DFT results

r2SCAN+rVV10 predicts that Ba4IrI2Br (P2/m, monoclinic) has a real part of the dielectric constant at a wavelength of 633 nm of 5.9 and an ε_2 at 633 nm of 2.2.